At the PBE0-D3(BJ)/SMD//B3LYP-D4 level, the aqueous oxidation of the Si-Si bond of SiH2(OH)-SiH2OH (a cluster model of silicon) by peracetic acid (3 further explicit waters, etchant at 1 mol/L, an alternative to the lowest path found, one-step oxidation) (remark: this method missed its lab check) shows a Gibbs free energy barrier at 25 °C (largest rise from the reactants or any preceding minimum) of 65.1 kJ mol⁻¹. According to PBEsol at r²SCAN's lattice, the Ge–O complex (Ge_Si–O_i) in silicon-I (net charge 0, C1 with pseudo-Cs symmetry) has a mean O–Si distance over 2 neighbors of the defect O atom in a 64-site cell with one k-point of 1.635 angstrom. According to rev-vdW-DF2, Al(acac)I* dissociation to AlI* and acac* on Al/Co-terminated CoAl(110) (acac: acetylacetonate) (remark: the saddle has no imaginary mode on a rigid slab; DFT didn't follow the whole path) has an Al-O bond length in the transition state (breaking bond) of 2.35 angstrom, a net Bader charge on the adsorbate in the activated complex of -1.18 e and a ΔZPE‡ (forward) of -0.07 eV. At the r²SCAN+rVV10 level, polar orthorhombic (Pca21) ZrO2 with Sb on 6.25% of the cation sites and compensating vacancies on 1.56% of the O sites (stress-free, one quasi-random Zr30Sb2O63 cell) shows a V/N_cation of 34.23 Å3 and an average anion off-centering along the polar direction, relative to the fluorite sites of 0.273 angstrom.